Computed values

| Compound | Space group | Theory | Remark | Result |
|---|---|---|---|---|
| hexagonal Sm6MoTe2 | P-62m | r²SCAN | - | V/N 29 Å^3/atom |
| monoclinic Cs2Be2O3 | P2_1/c | HSE06 | - | computed direct gap E_g^dir 4.88 eV |
| orthorhombic K2PtAs2 | Cmcm | HSEsol | - | computed direct gap E_g^dir 1.07 eV; mass per unit volume 5.12 g/cm³; signed distance to the hull of all other phases (positive above) -30 meV per atom |
| monoclinic CsFeF3 | C2/c | r²SCAN | - | mass per unit volume 4.54 g/cm³; signed distance to the hull of all other phases (positive above) 61 meV per atom; cohesive energy 4.23 eV atom⁻¹ |
| orthorhombic WMnB | Pnma | r²SCAN | - | modulus of rigidity (G) 204 GPa; elastic modulus 502 GPa |
| orthorhombic La3Co2O7 | Imm2 | r2SCAN+U | the magnetic order is undecided | magnetic moment 0.4 μB/atom |
| LuTa2B6 | P6/mmm | GGA-PBE | - | mass per unit volume 11.42 g/cm³; signed distance to the hull of all other phases (positive above) -81 meV per atom; cohesive energy 7.19 eV atom⁻¹; D(E_F) 0.21 per eV per atom |
| monoclinic Sb2Te2Se | P2_1/m | r2SCAN+rVV10 | - | ΔH_f -0.2 eV atom⁻¹ |
| Ca4CoO5 | C2/m | r2SCAN+U+rVV10 | - | V/N 13 Å^3/atom |
| rhombohedral SnP2Se3S3 | R3 | HSE06+D3 | - | V/N 23 Å^3/atom |
| monoclinic Y2Te3 | P2_1/m | GGA-PBE | - | ΔH_f -1.4 eV atom⁻¹ |
| β-Ni2As2O7 | C2/m | r2SCAN+U | - | mass per unit volume 4.93 g/cm³; signed distance to the hull of all other phases (positive above) 34 meV per atom |